MgCuSn (space group P63mc, no. 186), 119Sn Mössbauer spectrum; r²SCAN; isomer shift against CaSnO3 or SnO2 (Sn) 1.86 mm/s; quadrupole splitting (Sn) -0.17 mm/s; field gradient Vzz (Sn) 2.04 ×10²¹ V/m²; field gradient's asymmetry (Sn) 0.00
Ag5InSn (space group P4/mmm, no. 123), 119Sn Mössbauer spectrum; r²SCAN; isomer shift against CaSnO3 or SnO2 (Sn) 2.02 mm/s; quadrupole splitting (Sn) -0.32 mm/s; field gradient Vzz (Sn) 3.81 ×10²¹ V/m²; field gradient's asymmetry (Sn) 0.00
CeNiSnH (space group Pnma, no. 62), 119Sn Mössbauer spectrum; r²SCAN; isomer shift against CaSnO3 or SnO2 (Sn) 1.83 mm/s; quadrupole splitting (Sn) -1.11 mm/s; field gradient Vzz (Sn) 13.1 ×10²¹ V/m²; field gradient's asymmetry (Sn) 0.41
Cu3Sn4O12 (space group Im-3, no. 204), 119Sn Mössbauer spectrum; r²SCAN; isomer shift against CaSnO3 or SnO2 (Sn) 0.06 mm/s; quadrupole splitting (Sn) -0.21 mm/s; field gradient Vzz (Sn) 2.56 ×10²¹ V/m²; field gradient's asymmetry (Sn) 0.00
In4SnSe7 (space group Pmn21, no. 31), 119Sn Mössbauer spectrum; r²SCAN+rVV10; isomer shift against CaSnO3 or SnO2 (Sn) 3.39 mm/s; quadrupole splitting (Sn) 1.19 mm/s; field gradient Vzz (Sn) -13.8 ×10²¹ V/m²; field gradient's asymmetry (Sn) 0.48
Rb6SnCl8 (space group R-3, no. 148), 119Sn Mössbauer spectrum; r²SCAN+rVV10; isomer shift against CaSnO3 or SnO2 (Sn) 4.35 mm/s; quadrupole splitting (Sn) -0.07 mm/s; field gradient Vzz (Sn) 0.79 ×10²¹ V/m²; field gradient's asymmetry (Sn) 0.00
Ir2SnSb (space group Pmc21), 119Sn Mössbauer spectrum; r²SCAN; isomer shift against CaSnO3 or SnO2 (Sn) 1.52 mm/s; quadrupole splitting (Sn) -0.84 mm/s; field gradient Vzz (Sn) 9.70 ×10²¹ V/m²; field gradient's asymmetry (Sn) 0.56
AuCu3-type PrSn3, 119Sn Mössbauer spectrum; r²SCAN; isomer shift against CaSnO3 or SnO2 (Sn) 2.50 mm/s; quadrupole splitting (Sn) -1.34 mm/s; field gradient Vzz (Sn) 16.1 ×10²¹ V/m²; field gradient's asymmetry (Sn) 0.00
CaPb2SnBr8 (space group P2/m), 119Sn Mössbauer spectrum; r²SCAN+rVV10; isomer shift against CaSnO3 or SnO2 (Sn) 4.22 mm/s; quadrupole splitting (Sn) 0.18 mm/s; field gradient Vzz (Sn) -1.87 ×10²¹ V/m²; field gradient's asymmetry (Sn) 0.95
Pd2HfSn (space group Pmmn, no. 59), 119Sn Mössbauer spectrum; r²SCAN; isomer shift against CaSnO3 or SnO2 (Sn) 1.36 mm/s; quadrupole splitting (Sn) 0.93 mm/s; field gradient Vzz (Sn) -11.2 ×10²¹ V/m²; field gradient's asymmetry (Sn) 0.04
Cr5Rh6Sn (space group Immm, no. 71), 119Sn Mössbauer spectrum; r²SCAN; isomer shift against CaSnO3 or SnO2 (Sn) 1.46 mm/s; quadrupole splitting (Sn) -0.23 mm/s; field gradient Vzz (Sn) 2.57 ×10²¹ V/m²; field gradient's asymmetry (Sn) 0.60
K2USnTe4 (space group P2/m, no. 10), 119Sn Mössbauer spectrum; r²SCAN+rVV10; isomer shift against CaSnO3 or SnO2 (Sn) 3.67 mm/s; quadrupole splitting (Sn) -0.21 mm/s; field gradient Vzz (Sn) 2.43 ×10²¹ V/m²; field gradient's asymmetry (Sn) 0.48